{"compound": "Li₃Au₂Sn₂", "space_group": "P4̄m2", "method": "r2SCAN", "smallest principal value of ħω_p [eV]": 6.49, "median-to-maximum ratio of the plasma frequencies along the three principal axes": 1, "flat-surface solar absorptance [%]": 23, "T_vis (daylight, 10 nm thick film) [%]": 66, "plasmonic quality factor −ε1/ε2 at 633 nm": 3.31, "spectral reflectance at 633 nm [%]": 86}
{"compound": "Os₄AlSi₃", "space_group": "P4/mmm", "system": "wavelength: 1240, thickness: 10", "method": "r2SCAN", "smallest principal value of ħω_p [eV]": 5.73, "median-to-maximum ratio of the plasma frequencies along the three principal axes": 1, "spectral reflectance at 1240 nm [%]": 91, "plasmonic quality factor −ε1/ε2 at 1240 nm": 3.94, "CIELAB L*": 60, "a*": -5}
{"compound": "cubic SrNbO₃", "method": "r2SCAN", "smallest principal value of ħω_p [eV]": 4.81, "median-to-maximum ratio of the plasma frequencies along the three principal axes": 1, "flat-surface solar absorptance [%]": 34, "T_vis (daylight, 10 nm thick film) [%]": 97, "plasmonic quality factor −ε1/ε2 at 633 nm": 5.26, "spectral reflectance at 633 nm [%]": 83}
{"compound": "Y2BiTe4", "space_group": "Imma", "method": "r²SCAN+rVV10", "smallest principal value of ħω_p [eV]": 3.38, "median-to-maximum ratio of the plasma frequencies along the three principal axes": 0.99, "flat-surface solar absorptance [%]": 52, "T_vis (daylight, 10 nm thick film) [%]": 50, "plasmonic quality factor −ε1/ε2 at 633 nm": 0.00, "spectral reflectance at 633 nm [%]": 29}
{"compound": "Ba₆Bi₇O₂₁", "space_group": "R3̄", "method": "r2SCAN", "smallest principal value of ħω_p [eV]": 2.69, "median-to-maximum ratio of the plasma frequencies along the three principal axes": 1, "flat-surface solar absorptance [%]": 55, "T_vis (daylight, 10 nm thick film) [%]": 88, "plasmonic quality factor −ε1/ε2 at 633 nm": 0.00, "spectral reflectance at 633 nm [%]": 2}
{"compound": "Sr₃Fe₂Nb₄O₁₁", "space_group": "P4/mmm", "system": "wavelength: 633, thickness: 10", "method": "r2SCAN", "smallest principal value of ħω_p [eV]": 0.40, "median-to-maximum ratio of the plasma frequencies along the three principal axes": 1, "spectral reflectance at 633 nm [%]": 24, "plasmonic quality factor −ε1/ε2 at 633 nm": 0.00, "CIELAB L*": 53, "a*": 1}
{"compound": "Ca₄YO₅", "space_group": "I4/m", "method": "r2SCAN", "smallest principal value of ħω_p [eV]": 3.56, "median-to-maximum ratio of the plasma frequencies along the three principal axes": 0.92, "flat-surface solar absorptance [%]": 48, "T_vis (daylight, 10 nm thick film) [%]": 97, "plasmonic quality factor −ε1/ε2 at 633 nm": 0.70, "spectral reflectance at 633 nm [%]": 42}
{"compound": "CaLa₂Bi₂HfO₄", "space_group": "Amm2", "method": "r2SCAN", "smallest principal value of ħω_p [eV]": 0.24, "median-to-maximum ratio of the plasma frequencies along the three principal axes": 1, "flat-surface solar absorptance [%]": 52, "T_vis (daylight, 10 nm thick film) [%]": 83, "plasmonic quality factor −ε1/ε2 at 633 nm": 0.00, "spectral reflectance at 633 nm [%]": 31}
{"compound": "MgTaN2", "space_group": "P63/mmc", "method": "r2SCAN", "smallest principal value of ħω_p [eV]": 2.31, "median-to-maximum ratio of the plasma frequencies along the three principal axes": 1, "flat-surface solar absorptance [%]": 73, "T_vis (daylight, 200 nm thick film) [%]": 16, "plasmonic quality factor −ε1/ε2 at 555 nm": 0.00, "spectral reflectance at 555 nm [%]": 26}
{"compound": "Na2Au2Zn", "space_group": "I4/mmm", "system": "wavelength: 633, thickness: 10", "method": "PBEsol", "smallest principal value of ħω_p [eV]": 4.91, "median-to-maximum ratio of the plasma frequencies along the three principal axes": 0.53, "spectral reflectance at 633 nm [%]": 63, "plasmonic quality factor −ε1/ε2 at 633 nm": 9.82, "CIELAB L*": 67, "a*": 15}
{"compound": "CaLaInO2", "space_group": "I4mm", "method": "r2SCAN", "smallest principal value of ħω_p [eV]": 1.91, "median-to-maximum ratio of the plasma frequencies along the three principal axes": 1, "flat-surface solar absorptance [%]": 49, "T_vis (daylight, 10 nm thick film) [%]": 93, "plasmonic quality factor −ε1/ε2 at 633 nm": 1.67, "spectral reflectance at 633 nm [%]": 59}
{"compound": "Sn₂Se₃", "space_group": "P3̄m1", "method": "r2SCAN", "smallest principal value of ħω_p [eV]": 3.11, "median-to-maximum ratio of the plasma frequencies along the three principal axes": 1, "flat-surface solar absorptance [%]": 57, "T_vis (daylight, 10 nm thick film) [%]": 38, "plasmonic quality factor −ε1/ε2 at 633 nm": 0.00, "spectral reflectance at 633 nm [%]": 36}
{"compound": "LiPd₂Al₄", "space_group": "R3̄m", "system": "wavelength: 800, thickness: 10", "method": "PBEsol", "smallest principal value of ħω_p [eV]": 7.33, "median-to-maximum ratio of the plasma frequencies along the three principal axes": 1, "spectral reflectance at 800 nm [%]": 91, "plasmonic quality factor −ε1/ε2 at 800 nm": 4.36, "CIELAB L*": 68, "a*": 29}